Computed values

We ran DD-RSH-CAM on the Cl interstitial in cubic InAl3As4 [P-43m] (chemically ordered alloy) (remark: a lower state may be missing; this method missed its lab check) and found that its transition level (+/−) above Ev is 1.00 eV and its transition level (+/−) below Ec is 1.26 eV.

We ran r2SCAN-D4/SMD//B3LYP-D4 on the reaction of the F⁻ anion with Ge(OGeH3)2(OH)–OGeH3 (model compound for GeO2) that cleaves the Ge–O linkage in water (microsolvated by 3 extra waters, 1 mol/L etchant, associative route, not the most favorable path found) (remark: this method missed its lab check) and found that its Gibbs free energy of activation ΔG‡ at 25 °C for the greatest climb from the reactants or any previously reached minimum is 62.7 kJ/mol.

We ran r2SCAN with semicore states on a Zn atom (bonded to 4 O at 1.96 to 2.09 Å) in amorphous In-Ga-Zn oxide (In:Ga:Zn = 1:3:6) (defect-free, quenched sample 6) (remark: such values missed their lab check; a learned potential made the glass) and found that its zinc-67 quadrupolar coupling C_Q is 50.3 MHz.

We ran r2SCAN+rVV10 on a ferroelectric Pca2_1 HfO2(111) film sandwiched between Ru(0001) electrodes under short-circuit conditions (6 cation planes thick, hcp Ru strained to fit the film, abrupt single-domain model, polarization counted from cubic fluorite, with 1/2 F added for each outermost cation at its top interface, polarized away from the top interface, planes counted from the interface that the polarization points away from) (remark: not checked against measurements) and found that its out-of-plane polar cation–anion displacement in cation layer 1 is 0.32 angstrom, its out-of-plane polar cation–anion displacement in cation layer 2 is 0.16 angstrom, its out-of-plane polar cation–anion displacement in cation layer 3 is 0.16 angstrom, its out-of-plane polar cation–anion displacement in cation layer 4 is 0.16 angstrom, its out-of-plane polar cation–anion displacement in cation layer 5 is 0.16 angstrom and its out-of-plane polar cation–anion displacement in cation layer 6 is 0.21 angstrom.